diamond cubic Sn, substitutional arsenic, 1 in every 32 substituted / DFT (PBEsol) (remark: doubtful) / substitutional energy 0.33 eV
ordered In0.75Ga0.25P0.5As0.5 in P-4m2, gallium-site silicon, 1 in every 4 substituted / rev-vdW-DF2 (remark: doubtful: it includes the strain energy of another functional's geometry) / substitutional energy 1.13 eV
Cs2PtIBr3 in Amm2, Se substituting for I, 1 in 4 / SevenNet-0 (machine-learned potential) / substitutional energy 1.08 eV
S7SeSn3Ti in Cm, tin-site aluminum (next to 6 S), 1 in every 6 substituted / DFT (PBEsol) / substitutional energy -0.91 eV
ordered Hf0.5Zr0.5GeO4 in I-4, germanium-site aluminum (site 2 of 2), 1 in every 4 substituted / SevenNet-l3i5 (machine-learned potential) / substitutional energy -1.57 eV
Al3Pd2 in C2/m, palladium-site gold, (11-20)-oriented, in-plane biaxial strain of -1.5%, 1 of 12 sites doped / DFT (PBEsol) / substitutional energy 0.83 eV
BaNa2Si4 in Ima2, sodium-site calcium (13-fold site), 1 in every 8 substituted / SevenNet-0+D3(BJ) (machine-learned potential) / substitutional energy -0.94 eV
wurtzite CdS in P63mc, Sb substituting for S, 1 in 18 / DFT (PBEsol) / substitutional energy 2.68 eV